Simulation summary

crystal	method	Al-F bond length in the transition state (breaking bond) [Å]	transition-state imaginary-mode wavenumber with immobile slab atoms, sign dropped [1/cm]	net Bader charge of the adsorbate at the transition state [e]	ZPE correction to Ea,fwd [eV]
cleavage of fluorine from surface-bound AlClF₂, with AlClF and F both staying adsorbed, on Ni₂Al₃(10-11) terminated by aluminum	rev-vdW-DF2	3.55	30	-1.68	-0.02